First-principles data

trigonal Ta₂WS₂Te₄ (space group P3m1, #156) | r2SCAN+D3(BJ) | N(E) within ~0.2 eV of EF: 0.846 states/eV per atom
monoclinic Sr₂SnO₄ (strontium tin oxide) (space group P2₁/c, #14), +1.6% [010] uniaxial strain | optB88-vdW | average electron effective mass: 0.40 m_e
CuInSn2O6 (space group R3), -3% uniaxial strain along [0001] | MVS | N(E) within ~0.2 eV of EF: 0.747 states/eV per atom
CaTaO2 (space group C2/m), on the lattice of CaVO2 | DFT-PBEsol | N(E) within ~0.4 eV of EF: 0.360 states/eV per atom